compound, symmetry, case, theory, remark, result
Ni5AgCu4Bi2, Cm, -, PBEsol, -, density of states within about 0.4 eV of the Fermi level 0.604 states/eV per atom
ordered In0.6Ga0.4As0.2Sb0.8, Imm2, -, PET-MAD-S 1.6 (machine-learned potential), without LO-TO splitting, highest zone-center phonon 224 cm⁻¹
Ba2Ag2HfSe4S, Cm, -, r²SCAN, -, electron effective mass 0.45 electron masses
MnFe4PdNi2, Pmmm, -, PBEsol, -, volume 11.8 Å³ per atom
Mg2HfGeO6, R3, -, HSE06, -, volume 10.5 Å³ per atom
MnAgIn2Te4, I-42m, (001) in-plane biaxial strain of -1.5%, PET-OMat-S (machine-learned potential), -, "energy relative to the unstrained cell 1.381 meV/atom; mean in-plane stress, positive in tension -0.413 GPa"
LaYFe2CSi2, Cm, +2.4% uniaxial strain along [010], r²SCAN, -, "density of states within about 0.2 eV of the Fermi level 0.440 states/eV per atom; energy relative to the unstrained cell 5.874 meV/atom; uniaxial stress, positive in tension 4.660 GPa"
In3GaSe4, P3m1, "-2.4% uniaxial strain along [11-20], other dimensions held", r2SCAN+D3(BJ), -, "hole mass (harmonic mean over directions) 0.256 m_e; energy relative to the unstrained cell 4.133 meV/atom; uniaxial stress, positive in tension -1.955 GPa"
PtPdGe2, Pmn21, (001) in-plane biaxial strain of -0.75%, HSE06, -, "density of states within about 0.2 eV of the Fermi level 0.238 states/eV per atom; energy relative to the unstrained cell 1.285 meV/atom; mean in-plane stress, positive in tension -1.696 GPa"
PdSi2, C2/m, -, PET-OMat-S (machine-learned potential), -, formation energy -0.18 eV per atom
B2 IrAl, -, -, r²SCAN, doubtful, mean Fermi velocity 4.643 10⁵ m/s
CaH2S2, P-3m1, -, vdW-DF, -, shear modulus (Hill average) 9.47 GPa; Young's modulus (Hill average) 24.33 GPa; elastic constant C11 39.54 GPa; elastic constant C12 21.93 GPa; elastic constant C13 9.51 GPa